CaFeO₂ (I4₁/amd)
functional: r²SCAN+U
calculated least direct gap: 2.68 eV

NaCl-type sodium bromide
functional: PBE
density: 3.11 g/cm³
energy above competing phases: -1056 meV/atom
cohesive energy: 2.81 eV/atom
lab value: density 3.16 g/cm³ (initial density of shock-compression sample), cohesive energy 2.95 eV per atom

AgTaS₃ (Pmn2₁)
functional: HSE06
calculated least direct gap: 0.59 eV

full-Heusler LuCo₂Sn
functional: r2SCAN
energy of formation: -0.29 eV per atom

Cs₂CaSn₄ (Cmcm), spin polarization neglected
functional: r2SCAN
calculated least direct gap: 1.31 eV

Tl3TaO4 (Pmn21)
functional: HSE06
net moment: 0.00 μB per atom

Sr₁₄Al₈Ge₃ (R-3)
functional: HSE06
calculated band gap: 0.28 eV

Rh₃Sn (I4/mmm)
functional: r2SCAN
shear modulus: 86 GPa
Young's modulus: 228 GPa